Calculated properties

[PW6B95-D3(BJ)//ωB97X-D3(BJ) (ωB97X-V for some structures)] prereaction complex for the ligand exchange WH3(O)Cl(g) + BH3(g) → WH4(O)(g) + BH2Cl(g), 2S+1 = 1 (remark: not checked against measurements): relative enthalpy ΔH at 298 K (isolated reactants taken as zero) = -138.5 kJ/mol
[HISS] near-interface V_O–H defect in the o-Hf0.5Zr0.5O2(100)/a-SiO2 stack, orthorhombic Hf0.5Zr0.5O2 side, distance to interface 1 = 3.0 Å (remark: one site in one model; a nearby site is lower; a lower state of another sort isn't counted; the passivant doesn't stay bonded at the defect; not checked against measurements): H binding energy at fixed charge state q = +2 (free-atom reference, positive = bound) = 0.85 eV
[r2SCAN+rVV10//rev-vdW-DF2] SiCl2SiCl3–Cl bond-breaking step Si2Cl6* → SiCl2SiCl3* + Cl* on Si-terminated NbSi2(10-12) with 3.9 CH3O nm⁻² preadsorbed, 1.53 nm² surface supercell (remark: the same calculation in rev-vdW-DF2 missed its lab check on clean surfaces' barriers; the surface itself rearranges; the layer rearranges into a higher form than its reference, and a lower one may exist; an adsorbed state may be short-lived): activation energy from the adsorbed reactant = 0.65 eV
[r2SCAN+rVV10//rev-vdW-DF2] HCO on (CH3)3CN/Mo(110) at a precoverage of 2.9 (CH3)3CN/nm², 1.75 nm² surface supercell (remark: the same calculation in rev-vdW-DF2 missed its lab check on clean surfaces; the clean surface's cell may differ in width): shift in adsorption energy vs. the clean surface (positive if weaker) = 0.43 eV
[HSE06 on r2SCAN geometries] amorphous GaZnO_x (Ga/Zn = 2/1), Zn atom (bonded to 5 O; to 6 O without the defect; 3.51 Å from the defect) at an O vacancy holding one H (charge -1; as H on metal; the missing O was bonded to 3 Ga; nearest metals Ga at 1.7 Å, Ga at 1.8 Å, Ga at 2.2 Å, Zn at 2.9 Å and Ga at 3.1 Å) (remark: such values missed their lab check; a learned potential made the glass; metals trap two of the electrons): ⁶⁷Zn quadrupole coupling C_Q (eQV_zz/h) = 23.0 MHz
[LAK on r2SCAN geometries] amorphous InGaZnO_x (In/Ga/Zn molar ratio 3/1/1), O atom (bonded to 4 In at 2.11 to 2.61 Å), quenched sample no. 7, free of defects (remark: such values missed their lab check; a learned potential made the glass): ¹⁷O quadrupole coupling constant (C_Q) = 3.79 MHz
[PBE0-D3(BJ)/SMD//B3LYP-D4] Si(CH3)(OH)2–CH3 + H3O⁺(aq) (Si–C acid hydrolysis, low-k OSG cluster model), reactants plus 3 explicit H2O, etchant conc. 1 M, dissociative mechanism (remark: this method missed its lab check; the change with temperature is unreliable; probably too high, as the hydronium must stay beside the bond): log10 of the pseudo-first-order Eyring rate constant per bond in s⁻¹ at 80 °C and 1 mol/L etchant = -11.4, log10 of the pseudo-first-order Eyring rate constant per bond in s⁻¹ at 160 °C and 1 mol/L etchant = -8.7
[harmonic transition-state theory on r2SCAN+rVV10//rev-vdW-DF2] reaction Al(N(CH3)2)I2* → AlI2* + N(CH3)2* on Al/Cu-terminated θ-CuAl2(101) (remark: the same calculation in rev-vdW-DF2 missed its lab check on barriers): log10 of the forward rate constant in s⁻¹ at 200 °C = 6.8, log10 of the forward rate constant in s⁻¹ at 300 °C = 8.0, log10 of the forward rate constant in s⁻¹ at 400 °C = 8.8, log10 kb (s⁻¹ per site, unit coverages) at 300 °C = 10.7, log10 of the reactive sticking coefficient at 300 °C = 0.0